Simulation summary

## diamond cubic silicon (space group Fd-3m, #227), Ag substitutional (AgSi), charge -2, spin 1/2, about C1 symmetry, nucleus: Si with 4 Si at 2.36 to 2.37 Å, 5.84 Å from the atom with the most spin
HSE06 hybrid DFT results
net spin on the atom (in its Voronoi cell): 0.040 electrons
net s spin on the atom (in its PAW sphere): 0.003 electrons
net p spin on the atom (in its PAW sphere): 0.009 electrons
net d spin on the atom (in its PAW sphere): 0.003 electrons